Calculated properties

According to r²SCAN+rVV10, (0001)-oriented wurtzite AlN between short-circuited (110)-oriented IrAl electrodes (8 cation planes thick, CsCl-type IrAl strained to fit the film, abrupt single-domain model, polarized from bottom to top, with one N vacancy in the outermost layer at the bottom interface, one per 83 Å², neutral cell, planes counted from the interface that the polarization points away from) (remark: not checked against measurements; the electrode is strained by up to 5.8%; an electrode reconstructed) has a DOS at the Fermi level in cation layer 7 of 0.0038 per eV per cation and a DOS at the Fermi level in cation layer 8 of 0.014 per eV per cation. At the DFT (PBEsol) level, polar o-Hf0.5Zr0.5O2 co-doped on the cation sublattice with La (12.5%) and W (6.25%) (no applied stress, one quasirandom Hf13Zr13La4W2O64 supercell, single-domain homogeneous reversal, Pbcm-mediated, O crossing from one side of the cation planes to the other) (remark: the same calculation in r2SCAN+rVV10 missed its lab check; real films switch at far lower fields) shows an intrinsic coercive field from max. dE/dP along the path, forward switching of 16.4 MV/cm and an Ec,int from the path's maximum slope, backward direction of 20.7 MV/cm. According to r²SCAN+rVV10, SiMe3Cl adsorbed on Si(100)-(2×1), with one Br on each dimer atom (molecularly adsorbed at 0.85 per nm²) has a smallest interatomic distance between non-bonded adsorbate Cl and surface Br atoms of 3.54 Å. According to r2SCAN meta-GGA, an O atom (bonded to 2 In and 2 Zn; 3.35 Å from the defect) at an O vacancy (charge 0; the missing O was bonded to 2 In and 1 Zn; nearest metals In at 1.6 Å, Zn at 1.6 Å, In at 2.1 Å, Zn at 2.9 Å and Zn at 3.2 Å) in a-In-Zn-O (cation ratio In:Zn = 1:2) (remark: not checked against measurements; a learned potential made the glass; with the core hole its sign may differ) has an initial-state contribution to the O 1s binding energy shift from the average over O atoms in the defect-free film of -0.07 eV and an O 1s BE shift (initial state only, same atom, defective minus pristine) of -0.01 eV.